HfAuIn in F-43m, no. 216
functional: r2SCAN meta-GGA
formation enthalpy: -0.52 eV atom⁻¹

NbSbO$_4$ in Pna2$_1$, no. 33
functional: an optimally tuned hybrid (PBE-based)
optimally tuned α$_{SR}$: 21.2 %
quadratic spread of the Wannier function used to tune the functional: 1.15 Å²

ZnB4Sb3 in P2, No. 3
functional: r2SCAN+rVV10
mean atomic volume: 17.4 Å³/atom

Ga7B3 in C2/m
functional: r2SCAN meta-GGA
mean atomic volume: 16.7 Å³/atom

Cs$_6$MgSc$_4$TiS$_{12}$ in P2/m, no. 10
functional: HSE06 hybrid DFT
theoretical bandgap energy: 2.11 eV

LaTiAg$_6$ in P6$_3$/mmc, no. 194
functional: r2SCAN meta-GGA
formation enthalpy: 0.06 eV atom⁻¹

Cr$_2$Si$_5$O$_{12}$ in C2, no. 5
functional: r2SCAN+U
ρ$_{calc}$: 2.89 g/cc
decomposition energy ΔE$_d$ (compound minus competing phases): 77 meV per atom

wurtzite MnO
functional: r2SCAN+U
net spin moment: 0.00 Bohr magnetons per atom

Nb$_8$C in P2$_1$, no. 4
functional: r2SCAN meta-GGA
mean atomic volume: 16.8 Å³/atom

Rb$_2$Au$_2$Sn in Fdd2, no. 43
functional: r2SCAN meta-GGA
theoretical bandgap energy: 0.40 eV

HgBe$_4$Se$_5$ in P2$_1$, no. 4
functional: r2SCAN+rVV10
theoretical bandgap energy: 2.39 eV

ordered AlTe$_{0.5}$S$_{2.5}$ in P1, no. 1
functional: r2SCAN+rVV10
mean atomic volume: 23.9 Å³/atom

ScNi$_3$H in Pm-3m, no. 221
functional: DFT (PBEsol)
theoretical bandgap energy: 0.00 eV

CaCu$_3$Ge$_2$V$_2$O$_{12}$ in Pn-3, no. 201
functional: r2SCAN meta-GGA
B$_0$: 235 GPa

Ge2SbTe2 in R3m
functional: vdW-DF3-opt2
ρ$_{calc}$: 6.15 g/cc

Mg$_2$ZrO$_3$ in I-4m2, no. 119
functional: r2SCAN meta-GGA
formation enthalpy: -2.82 eV atom⁻¹

CaYNiFeO6 in Pc
functional: r2SCAN+U
mean atomic volume: 10.7 Å³/atom

Sr$_2$V$_2$O$_5$ in Ama2, no. 40
functional: r2SCAN+U
ρ$_{calc}$: 4.82 g/cc
decomposition energy ΔE$_d$ (compound minus competing phases): 28 meV per atom

monoclinic Ga2S3 in Cc, no spin
functional: r2SCAN+rVV10
formation enthalpy: -0.82 eV atom⁻¹
experiment: Ga2S3 (Cc): formation enthalpy = -122.8 kcal/mol (298 K)

ordered BeTe$_{0.75}$Se$_{0.25}$ in P-4m2, no. 115
functional: r2SCAN meta-GGA
shear elastic modulus: 45 GPa
Young's modulus E: 110 GPa

Fe7Co3Al10 in P2/m
functional: r2SCAN meta-GGA
ρ$_{calc}$: 5.71 g/cc
decomposition energy ΔE$_d$ (compound minus competing phases): 40 meV per atom
cohesive energy E$_c$: 4.43 eV atom⁻¹
total DOS at the Fermi energy: 0.21 per eV per atom

Mg$_3$O$_2$Se in Cmcm, no. 63
functional: r2SCAN+rVV10
theoretical bandgap energy: 1.89 eV

Co$_4$Be$_3$Ga$_2$ in P4/mmm, no. 123, (010) surface
functional: r2SCAN meta-GGA
workfunction: 4.26 eV

Mn$_2$MoO$_6$ in Pbcn, no. 60
functional: r2SCAN+U
ρ$_{calc}$: 5.26 g/cc
decomposition energy ΔE$_d$ (compound minus competing phases): 30 meV per atom